Within DFT-LDA, a P atom occupying a S lattice site in 3R-Ta2CS2 (1 of 14 replaced) is found to have an electronic DOS in a window of about ±0.4 eV centered on the Fermi energy of 0.250 states/eV per atom.
LaYGeI2 (space group R3m) was studied in HSE, where its calculated energy band gap equals 0.6 eV.
Within AM05, fluorite-type NiSi2(111) (15.7 Å thin film) (remark: doubtful: it includes the strain energy of another functional's geometry) is found to have a surface energy σ of 1.2 J m⁻².
CuAu-I-type GaSb0.5As0.5 was studied in HSE, where its calculated energy band gap equals 0.2 eV. As measured, GaSb0.5As0.5 (alloy, F-43m) has a band gap of 0.81 eV.